Simulation summary

At the DD-PBE0 level, rhombohedral MgCdO$_{2}$ (R$\bar{3}$m) shows a computed band gap of 3.21 eV.
According to revPBE0, monoclinic InAl$_{3}$P$_{2}$Sb$_{2}$ (C2) (lattice fixed to that of InGa$_{3}$P$_{2}$Sb$_{2}$) has a computed band gap of 2.48 eV.
At the HSE06 level, triclinic Bi$_{7}$SbO$_{12}$ (P1) shows a computed band gap of 3.14 eV.
In the lab, unstrained Ag3Sb (phase not stated) shows a band gap of 0 eV (metallic, no gap). According to vdW-DF-cx, orthorhombic Ag$_{3}$Sb (Pmmn) (biaxially strained by +2.25% in the (010) plane) has a computed band gap of 0.00 eV.
According to DSH, B2PAs (P-4m2) (-3.6% uniaxial strain along [100]) has a computed band gap of 1.35 eV.
At the r²SCAN+rVV10 level, rhombohedral AlS (R$\bar{3}$m) (lattice fixed to that of GaS) shows a computed band gap of 1.50 eV.
At the GLLB-SC level, tetragonal Ba$_{2}$MgS$_{2}$I$_{2}$ (I4/mmm) shows a computed band gap of 4.54 eV.
At the HSE06 level, orthorhombic RbInSe (Cmcm) (-1% uniaxial deformation along [010]) (remark: doubtful: the run may have ended in a false, metastable or unconverged electronic or spin state) shows a computed band gap of 0.45 eV.